Ti6Si2P (space group P-62m) by DFT-PBEsol → electronic DOS in a window of about ±0.2 eV centered on the Fermi energy 0.403 states/eV per atom, Voigt–Reuss–Hill shear modulus 93.21 GPa, Young's modulus E in the Hill approximation 233.6 GPa, elastic stiffness constant C11 289.7 GPa, elastic stiffness constant C12 97.42 GPa, elastic stiffness constant C13 107.0 GPa
Cs2AgAlCl6 (cesium silver aluminum chloride) (space group Fm-3m), same cell size and shape as Cs2KAlCl6 by HLE17 → calculated lowest direct band-gap energy E_dir 3.350 eV
Ag-Ni-Au-Sn compound AgNi2Au2Sn (space group Imm2) by WC → electronic DOS in a window of about ±0.4 eV centered on the Fermi energy 0.783 states/eV per atom
Ba2Tl2O5 (space group Ima2) by MACE-MPA-0 (machine-learned potential) (remark: without LO-TO splitting) → maximum zone-center phonon frequency (no LO-TO splitting) 494 cm^-1
SiSn (space group P63mc) by DFT (LDA) → lowest Γ-point phonon frequency excluding acoustic modes (imaginary reported as negative) 37.28 cm^-1
Cu2InAlS4 (copper indium aluminum sulfide) (space group I-42m), -1.5% [001] uniaxial strain by DFT-PBEsol → volume 19.2 Å^3/atom
Ba2AgAu (space group P3m1) by SG4 (remark: doubtful: it includes the strain energy of another functional's geometry) → heat of formation -0.20 eV/atom
Sc2Cd2C (space group R-3m) by DFT-PBEsol → electronic DOS in a window of about ±0.2 eV centered on the Fermi energy 0.594 states/eV per atom, Voigt–Reuss–Hill shear modulus 34.49 GPa, Young's modulus E in the Hill approximation 89.53 GPa, elastic stiffness constant C11 135.2 GPa, elastic stiffness constant C12 55.90 GPa, elastic stiffness constant C13 40.03 GPa
T2-MgAl2C2 (space group P-3m1) by DFT-PBEsol → heat of formation -0.09 eV/atom
Zr6BSi2 (space group P-62m) by BLYP → electronic DOS in a window of about ±0.2 eV centered on the Fermi energy 0.861 states/eV per atom
Ca2MgTeS2 (space group C2/c) by DFT-HSE06 → calculated band gap E_g 3.10 eV
Al5P2AsSb2 (space group I-4m2) by DFT-r2SCAN → electron band mass 0.34 m0
NbMo4Si (space group Amm2), -1% uniaxial strain along [001] by DFT-r2SCAN (remark: without LO-TO splitting) → maximum zone-center phonon frequency (no LO-TO splitting) 304 cm^-1
dizirconium silicide (Zr2Si) (space group I4/mcm) by WC → electronic DOS in a window of about ±0.2 eV centered on the Fermi energy 0.539 states/eV per atom
Li-Mg-Zn compound Li2MgZn (space group Fm-3m) by DFT-HSE06 → bulk modulus B_0 30 GPa
VNi2 (space group I4/mmm) by DFT-HSE06 → calculated band gap E_g 0.00 eV